According to hybrid DFT (HSE06), Ag3BiO4 (space group P1) (remark: doubtful: it includes the strain energy of another functional's geometry) has an energy relative to the I-42m ordering of 23.15 meV atom⁻¹. According to hybrid DFT (HSE06), BeCu2S4Si (space group Ama2) has an energy relative to the I-42m ordering of 0.686 meV atom⁻¹. According to sX-LDA, CdPbRb2Te4 (space group P4/nbm) (remark: doubtful: it includes the strain energy of another functional's geometry) has an energy relative to the I-42m ordering of 3.412 meV atom⁻¹. According to hybrid DFT (HSE06), Au2CdGeTe4 (space group Pmm2) (remark: doubtful: it includes the strain energy of another functional's geometry) has an energy relative to the I-42m ordering of 31.68 meV atom⁻¹. According to DFT (r2SCAN), CdCu2HfSe4 (space group Ama2) has an energy relative to the I-42m ordering of 75.12 meV atom⁻¹. At the PET-OMAD-S (machine-learned potential) level, ordered Cd0.25Hg0.75S (space group Amm2) shows an energy relative to the I-42m ordering of -0.403 meV atom⁻¹. At the DFT (LDA) level, Ag2BeSnTe4 (space group P1) (remark: doubtful: it includes the strain energy of another functional's geometry) shows an energy relative to the I-42m ordering of 4.418 meV atom⁻¹. According to DFT (r2SCAN), Cu2S4SiSr (space group I-4) has an energy relative to the I-42m ordering of 135.5 meV atom⁻¹. At the hybrid DFT (HSE06) level, AgFe2GaTe4 (space group C2) (remark: doubtful: it includes the strain energy of another functional's geometry) shows an energy relative to the I-42m ordering of -0.137 meV atom⁻¹. At the DFT (PBEsol) level, HgLi2Se4Si (space group C2) shows an energy relative to the I-42m ordering of -1.049 meV atom⁻¹. At the PET-MAD-S 1.6 (machine-learned potential) level, AgAlCd2Se4 (space group Amm2) shows an energy relative to the I-42m ordering of 93.22 meV atom⁻¹. At the PET-OMAD-S (machine-learned potential) level, CuMg2S4Sc (space group Pmm2) shows an energy relative to the I-42m ordering of 40.02 meV atom⁻¹. According to DFT (r2SCAN), Ag2CdSiTe4 (space group C2) has an energy relative to the I-42m ordering of -6.868 meV atom⁻¹. At the PET-MAD-S 1.6+D3(BJ) (machine-learned potential) level, NaMg2InSe4 (space group C2) shows an energy relative to the I-42m ordering of 8.681 meV atom⁻¹. According to hybrid DFT (HSE06), MgCdHg2Se4 (space group Pmm2) has an energy relative to the I-42m ordering of -0.121 meV atom⁻¹. At the vdW-DF2 level, ZnIn2SnP4 (space group Amm2) (remark: doubtful: it includes the strain energy of another functional's geometry) shows an energy relative to the I-42m ordering of 21.94 meV atom⁻¹.